Simulation summary

* exchange reaction MoH3Cl(g) + SiH4(g) → MoH4(g) + SiH3Cl(g): transition-state theory with Eckart tunneling on ωB97M-V//ωB97X-D3(BJ) (remark: not checked against measurements) log₁₀[k∞(100 °C)/(cm³ molec⁻¹ s⁻¹)] -22.7, log₁₀[k∞(200 °C)/(cm³ molec⁻¹ s⁻¹)] -20.5, log₁₀[k∞(300 °C)/(cm³ molec⁻¹ s⁻¹)] -19.1, log₁₀[k∞(400 °C)/(cm³ molec⁻¹ s⁻¹)] -18.0
* amorphous In-Ga-Zn oxide (In:Ga:Zn = 2:3:1), In atom (bonded to 5 O; 3.81 Å from the defect) at an O vacancy holding one H (charge +1; as H on metal; the missing O was bonded to 1 In and 2 Ga; nearest metals Ga at 1.8 Å, In at 1.9 Å, Ga at 2.8 Å, Ga at 3.3 Å and Ga at 3.4 Å): HSE06 on r2SCAN geometries (remark: such values missed their lab check, which had only other elements; a learned potential made the glass) ¹¹⁵In NQCC (C_Q) 213 MHz
* gaseous FeCp(CO), name: carbonyl(cyclopentadienyl)iron: G0W0@ωB97X-D3(BJ)//ωB97X-D3(BJ) (remark: not checked against measurements) binding energy of occupied level 1 counted down from the HOMO, degenerate levels counted once 7.3 eV, binding energy of occupied level 2 counted down from the HOMO, degenerate levels counted once 7.3 eV, binding energy of occupied level 3 counted down from the HOMO, degenerate levels counted once 7.7 eV, binding energy of occupied level 4 counted down from the HOMO, degenerate levels counted once 7.9 eV, binding energy of occupied level 5 counted down from the HOMO, degenerate levels counted once 8.9 eV, binding energy of occupied level 6 counted down from the HOMO, degenerate levels counted once 8.9 eV
* monoclinic hafnium oxide, Hg substitutional on Hf, charge -3, spin 1/2, about C1 symmetry, nucleus: O with 3 Hf at 2.09 to 2.14 Å, 2.59 Å from the atom with the most spin: HSE06 (remark: this charge is never the stable one) ¹⁷O Fermi contact term -47.0 MHz, electron–nuclear dipolar coupling constant T for ¹⁷O (A∥ = A_iso + 2T) -5.63 MHz, electric quadrupole interaction constant eQV_zz/h of O-17 1.80 MHz, asymmetry parameter η 0.45, Voronoi atomic spin population ρ 0.052 electrons, l = 0 projected spin population in the atom's PAW sphere 0.005 electrons
* α-molybdenum monoboride: r2SCAN + Boltzmann transport (remark: this method missed its lab check) electron mean free path λ along a at 295 K, from the ρλ product and the phonon-limited resistivity 7.69 nm, c-axis electron mean free path at 295 K, ρλ/ρph 8.57 nm, current-weighted electron MFP along a at 295 K 8.35 nm, c-axis electron mean free path at 295 K (current-weighted average) 9.06 nm
* Co on Pt's site in free-standing monolayer 1T-PtS2: rev-vdW-DF2 (remark: depends on the cell's size; its spin or shape changed in this method; such values missed their lab check) transition level ε(0/+1) measured from the VBM -0.29 eV, transition level ε(0/+1) measured down from the CBM 2.05 eV, ε(+1/0) − E_vac -6.86 eV
* cluster of 3 palladium atoms on the otherwise adsorbate-free (110) face of rutile TiO2, lowest in energy among the flat-lying isomers: r2SCAN+rVV10 (remark: depends on the slab's thickness) shortest Pd-Pd distance in the cluster 2.52 Å, shortest distance to a surface O atom 2.20 Å, total Bader charge of the cluster 0.42 e, total Hirshfeld spin moment of the cluster 1.8 μ_B, adhesion energy of the cluster to the support, without cluster relaxation energy (positive = attractive) 3.90 eV
* Li-Zr co-doped h-BN-like GaN (8.33% Li, 16.7% Zr of cation sites), constrained to be planar, no applied stress, one SQS realization with cell contents Ga36Zr8Li4N48: HSE06 on r2SCAN+rVV10 geometries (remark: not checked against measurements) valence band edge relative to the wurtzite VBM, with levels aligned at the anions 0.28 eV, CBM offset from the wurtzite phase with alignment at the anions -0.03 eV
* the aqueous cleavage of the Al-N bond of Al(OH)2(H2O)-NHAl(OH)2(H2O) (a cluster model of AlN) by HF2⁻ with NH4⁺, 3 further explicit waters, etchant at 1 mol/L, its parts already together, a path on which the metal first binds the new group: r2SCAN-D4/SMD//B3LYP-D4 (remark: this method missed its lab check; the metal has fewer neighbors than in many solids, so may react far more easily than its film; the metal may hold too few waters; ωB97M-V's barriers on metals are below measured ones; forms with a further bridge, which can be much lower, were left out) log10(k_Eyring/s⁻¹) per bond at 25 °C with 1 mol/L pre-associated etchant 5.3
* β-Si3N4(0001) termination carrying 6.0 OH + 6.0 NH per nm², surface O atom (bonded to Si, and to B of the adsorbate; accepting 2 H bonds from N; 0.1 Å below the adsorbate-free surface's top heavy atom) beside intact adsorbed BCl3, surface coverage 0.67 nm⁻²: r2SCAN+rVV10 (remark: the surface is metastable, as it has a lower form; a bond of the surface opens) interatomic distance between bonded O and Si atoms 1.61 Å, O–B bond length to the adsorbate 1.42 Å, smallest hydrogen–acceptor separation in hydrogen bonds donated to this atom by nitrogen 1.74 Å
* *Al(CH3)2Cl2 + *RuCl(CO)3 → *Ru(CH3)Cl(CO)3 + *Al(CH3)Cl2 on the mixed Al/Ru-terminated RuAl(110) surface: rev-vdW-DF2 (remark: this method missed its lab check; a bond is so stretched that an adsorbate may be little more than its pieces; the barrier may be far too high, as the path may not begin at the reactant's lowest pose; the path may not begin at the reactant's pose) activation energy relative to the separately adsorbed reactants 2.34 eV
* amorphous ternary oxide containing indium and zinc in a mole ratio of 1 to 3, O atom (bonded to 3 In and 1 Zn at 2.03 to 2.27 Å), pristine, quenched model 5: LAK on r2SCAN geometries (remark: such values missed their lab check; a learned potential made the glass) ¹⁷O quadrupole coupling constant (C_Q) 1.47 MHz
* hydroxylated α-cristobalite SiO2(101) (single silanols, 4.9 OH/nm²), band of the bend of OH bonded to Al and Si (one mode per cell) at the reacting site after the step Al-O-H* + HfCl4 → Al-O-HfCl3* + HCl (earlier: AlMe3 monomer binds at O-H and loses Me as CH4, then H2O replaces the grafted group's Me with OH, releasing CH4 (twice)), 1.6 nm² per periodic cell: r2SCAN+rVV10 (remark: such values missed their lab check in r2SCAN+rVV10; the product may have lower forms) harmonic vibrational wavenumber ν̃ 1213 cm-1, ω_harm (D in place of H) 927 cm-1
* fluorinated bixbyite Y2O3(111), with 3.1 F per nm², reaction YH2* + F* + H2(g) → YH3* + HF(g) at a top Y atom (originally bonded to 3 O and 3 F), 1.94 nm² cell: HSE06-D3(BJ)//r2SCAN+rVV10 (remark: not checked against measurements) reaction energy ΔE for taking up the ligand 2.24 eV
* magnesium aluminate spinel, Nb substitutional on Al: r2SCAN with HSE06 band edges ZPL (e⁻ capture at q = +2) 3.74 eV, reorganisation energy λ for electron capture by a centre of charge +2 1.22 eV, ⟨ħω⟩ (e⁻ capture, initial q = +2) 88 meV, lower limit on the Huang–Rhys factor for electron capture by a center of charge +2 13.9, classical barrier height Eb for radiationless electron capture at defect charge +2 1.31 eV, FWHM at 300 K of the luminescence from electron capture by a centre of charge +2 0.79 eV
* initially bare TiN(100), then modified (added F: 1.4 per nm²), recoil ejection of TiF from the surface, kick along the outward normal to the group TiF as a whole, which has 5 Ti-N bonds to the surface and whose Ti lies 1.83 Å below the highest atom, 0.71 nm² cell at 0 K, one trajectory after a recoil of 8.762 eV: r2SCAN molecular dynamics sum of the sphere-projected local magnetic moments on the TiF at 10.25 fs 0.00 μ_B, sum of the sphere-projected local magnetic moments on the TiF at 22 fs 0.68 μ_B, sum of the sphere-projected local magnetic moments on the TiF at 35.47 fs 1.25 μ_B, sum of the sphere-projected local magnetic moments on the TiF at 51.57 fs 1.62 μ_B, sum of the sphere-projected local magnetic moments on the TiF at 74.03 fs 1.83 μ_B, sum of the sphere-projected local magnetic moments on the TiF at 104.9 fs 1.95 μ_B